Relaxed structures from a DFT study of the reaction Co(CH2CHCH2)(CO)3* → Co(CO)3* + CH2CHCH2* on Si-terminated CoSi2(111) precovered with 8.1 Cl per nm²

They can include metastable forms and reference structures, such as a clean host or a free molecule. Learned potentials proposed many of the starting structures, and made any amorphous part.

A slab (Cl12Co48Si96), relaxed in rev-vdW-DF2 with the first 72 atoms held:
156
Lattice="13.1029 0 0 -6.5515 11.3475 0 0 0 30" pbc="T T F"
Si 4.368 0 6
Si 10.919 0 6
Si 1.092 1.891 6
Si 7.643 1.891 6
Si -2.184 3.783 6
Si 4.368 3.783 6
Si 1.092 5.674 6
Si 7.643 5.674 6
Si -2.184 7.565 6
Si 4.368 7.565 6
Si -5.46 9.456 6
Si 1.092 9.456 6
Co 2.184 0 6.772
Co 8.735 0 6.772
Co -1.092 1.891 6.772
Co 5.46 1.891 6.772
Co 2.184 3.783 6.772
Co 8.735 3.783 6.772
Co -1.092 5.674 6.772
Co 5.459 5.674 6.772
Co -4.368 7.565 6.772
Co 2.184 7.565 6.772
Co -1.092 9.456 6.772
Co 5.459 9.456 6.772
Si 0 0 7.544
Si 6.551 0 7.544
Si 3.276 1.891 7.544
Si 9.827 1.891 7.544
Si 0 3.783 7.544
Si 6.551 3.783 7.544
Si -3.276 5.674 7.544
Si 3.276 5.674 7.544
Si 0 7.565 7.544
Si 6.551 7.565 7.544
Si -3.276 9.456 7.544
Si 3.276 9.456 7.544
Si 2.184 0 9.088
Si 8.735 0 9.088
Si -1.092 1.891 9.088
Si 5.46 1.891 9.088
Si 2.184 3.783 9.088
Si 8.735 3.783 9.088
Si -1.092 5.674 9.088
Si 5.459 5.674 9.088
Si -4.368 7.565 9.088
Si 2.184 7.565 9.088
Si -1.092 9.456 9.088
Si 5.459 9.456 9.088
Co 0 0 9.861
Co 6.551 0 9.861
Co 3.276 1.891 9.861
Co 9.827 1.891 9.861
Co 0 3.783 9.861
Co 6.551 3.783 9.861
Co -3.276 5.674 9.861
Co 3.276 5.674 9.861
Co 0 7.565 9.861
Co 6.551 7.565 9.861
Co -3.276 9.456 9.861
Co 3.276 9.456 9.861
Si 4.368 0 10.633
Si 10.919 0 10.633
Si 1.092 1.891 10.633
Si 7.643 1.891 10.633
Si -2.184 3.783 10.633
Si 4.368 3.783 10.633
Si 1.092 5.674 10.633
Si 7.643 5.674 10.633
Si -2.184 7.565 10.633
Si 4.368 7.565 10.633
Si -5.46 9.456 10.633
Si 1.092 9.456 10.633
Si 0.001 0.001 12.135
Si 6.552 0.001 12.135
Si 3.276 1.893 12.135
Si 9.828 1.893 12.135
Si 0.001 3.784 12.135
Si 6.552 3.784 12.135
Si -3.275 5.675 12.135
Si 3.276 5.675 12.135
Si 0.001 7.566 12.135
Si 6.552 7.566 12.135
Si -3.275 9.457 12.135
Si 3.276 9.457 12.135
Co 4.373 0.009 13.017
Co 10.925 0.009 13.018
Co 1.097 1.901 13.018
Co 7.649 1.901 13.017
Co -2.178 3.792 13.017
Co 4.373 3.792 13.018
Co 1.097 5.683 13.018
Co 7.649 5.683 13.017
Co -2.178 7.574 13.017
Co 4.373 7.574 13.017
Co -5.454 9.466 13.018
Co 1.097 9.466 13.017
Si 5.459 1.889 13.548
Si 12.01 1.89 13.548
Si 2.183 3.781 13.548
Si 8.734 3.781 13.548
Si -1.093 5.672 13.548
Si 5.459 5.672 13.548
Si 2.183 7.563 13.548
Si 8.734 7.563 13.548
Si -1.093 9.454 13.548
Si 5.458 9.454 13.548
Si -4.369 11.346 13.548
Si 2.183 11.346 13.548
Si 0.657 1.138 15.296
Si 7.209 1.138 15.296
Si 3.933 3.029 15.296
Si 10.484 3.029 15.296
Si 0.657 4.92 15.296
Si 7.209 4.921 15.296
Si -2.619 6.812 15.296
Si 3.933 6.812 15.296
Si 0.657 8.703 15.296
Si 7.209 8.703 15.296
Si -2.619 10.594 15.296
Si 3.933 10.594 15.296
Co 5.015 1.121 15.609
Co 11.567 1.122 15.61
Co 1.74 3.013 15.61
Co 8.291 3.013 15.609
Co -1.536 4.904 15.609
Co 5.015 4.904 15.609
Co 1.739 6.795 15.609
Co 8.291 6.795 15.609
Co -1.536 8.686 15.609
Co 5.015 8.687 15.609
Co -4.812 10.578 15.61
Co 1.739 10.578 15.609
Si 2.827 1.114 16.631
Si 9.378 1.114 16.631
Si -0.449 3.005 16.631
Si 6.103 3.005 16.631
Si 2.827 4.896 16.631
Si 9.378 4.896 16.631
Si -0.449 6.788 16.631
Si 6.103 6.788 16.63
Si -3.724 8.679 16.631
Si 2.827 8.679 16.63
Si -0.449 10.57 16.631
Si 6.103 10.57 16.631
Cl 2.853 1.16 18.692
Cl 9.404 1.159 18.692
Cl 6.128 3.05 18.692
Cl -0.422 3.051 18.692
Cl 2.853 4.942 18.692
Cl 9.404 4.941 18.692
Cl -0.423 6.832 18.692
Cl 6.129 6.836 18.691
Cl -3.698 8.723 18.692
Cl 2.856 8.726 18.691
Cl -0.423 10.615 18.692
Cl 6.13 10.617 18.692
